[SevenNet-0 (machine-learned potential)] Al2CdO4 (I41/amd, #141), thallium dopant on a cadmium site (Tl_{Cd}), 1 of 4 replaced: substitutional energy = 1.8 eV